First-principles data

With r2SCAN, we obtain for europium ruthenium silicide (EuRuSi) (space group P4/nmm) a ρ of 7.48 g/cc, an energy above the convex hull of competing phases of -48 meV atom⁻¹, an atomization energy per atom of 5.11 eV/atom and a D(E_F) of 0.68 per eV per atom.